| formula | space group | system | experimental value | theory | remark | result |
|---|---|---|---|---|---|---|
| Ga3TeSeS | - | two-dimensional crystal | - | HSE | doubtful | EA 3.48 eV |
| spinel ZnGa$_2$O$_4$ | Fd-3m | Zn-site Rh, 12.5% Rh doping | - | r²SCAN | - | total magnetization of the cell 3 μ_B; maximum local spin moment 2.017 μ_B |
| ZrTa2Fe3 | P4/mmm | (101) surface, 11.6 Å film | - | EAM (force field) | - | surface energy per unit area 2.70 J m-2 |
| chalcopyrite CuAlTe$_2$ | - | - | Debye temperature = 303 K (chalcopyrite) | HSE | - | elastic modulus C$_{44}$ 34.76 GPa; Voigt-Reuss-Hill Poisson ratio ν$_{VRH}$ 0.292; polycrystalline longitudinal sound velocity 4.120 km/s; polycrystalline transverse sound velocity 2.232 km/s; Debye characteristic temperature from elastic data 245.2 K |
| 3C-Ag | - | substitutional Ru dopant, 1 of 27 replaced | - | MACE-MPA-0 (machine-learned potential) | - | substitution energy E$_{sub}$ 1.99 eV |
| Sr4Cu2Al3 | C2/m | (010) surface, 6.0 Å film | - | optPBE-vdW | - | density of electronic states g(E) within roughly 0.2 eV on either side of the Fermi level 0.777 states/eV per atom |
| (100)-oriented SrIn$_8$ surface | I4/mmm | 19.6 Å thick film | - | DFT-LDA | doubtful: the cells may differ in a second way, such as a distortion that only some of them made, so their differences needn't come from the stated change | density of electronic states g(E) within roughly 0.2 eV on either side of the Fermi level 0.498 states/eV per atom |
| Ti$_5$Ru$_6$Zn | C2/m | Ti-site Mn (site 2 of 3), 1 of 10 replaced | - | HSE | - | density of electronic states g(E) within roughly 0.4 eV on either side of the Fermi level 0.346 states/eV per atom; spin polarisation near the Fermi level -0.79 %; total magnetization of the cell 2.709 μ_B; maximum local spin moment 3.793 μ_B |
| (11-20)-oriented SrZnOTe surface | P6$_3$mc | 10.4 Å thick film | - | HISS | - | EA 1.89 eV |
| BaSr$_2$Cu | - | (11-20) film, ca. 9 Å thick, in the ordered crystal's own setting | - | GGA-PBEsol | - | cell parameter a 7.526 Å; length of lattice vector b 10.96 Å; average nearest-neighbour interatomic distance 3.307 Å; distance between the outermost atomic planes 6.771 Å |
| La$_2$TaNbO$_8$ | P2 | La-site Zr (site 1 of 2), 1 of 4 replaced | - | GAM | - | calculated largest spacing between adjacent energy levels near the Fermi level 2.982 eV; calculated HOMO-LUMO gap 0.000 eV |
| (100)-oriented B19 TiAu surface | Pmma | 18.4 Å thick film | - | HSE | doubtful: it includes the strain energy of another functional's geometry | surface energy per unit area 1.60 J m-2 |
| TiNbGaC | P-6m2 | Ta substituting for Nb, 1 in 8 | - | HSE | - | substitution energy E$_{sub}$ -0.01 eV |
| LuIn$_8$As$_9$ | R3m | far configuration | - | HSE | - | calculated largest spacing between adjacent energy levels near the Fermi level 0.814 eV; calculated HOMO-LUMO gap 0.814 eV; defect–defect interaction energy (negative if attractive) -0.029 eV |
| Li2O | P42/mnm | (101) surface, 12.4 Å film | - | r²SCAN | - | valence band maximum below the vacuum level 4.12 eV |
| LaGaSbBi | C222$_1$ | - | - | GGA-PBEsol | - | G$_H$ 33.76 GPa; Young's modulus E in the Hill approximation 85.47 GPa; Voigt-Reuss-Hill Poisson ratio ν$_{VRH}$ 0.266; polycrystalline longitudinal sound velocity 3.634 km/s; polycrystalline transverse sound velocity 2.052 km/s; Debye characteristic temperature from elastic data 224.0 K |